## SnCd4S3Se2 (C2/m)
DFT (r2SCAN) results
density ρ: 6.154 g/cm^3
mean nearest-neighbour distance: 2.756 Å
cell length a: 13.17 Å
cell parameter along the b axis: 3.976 Å
c: 9.718 Å
β angle of the conventional unit cell: 119.3 degrees

## Cd2 S1 Se1, two-dimensional (2D) nanosheet
HSE06@PBE results
remark: doubtful
EA: 4.34 eV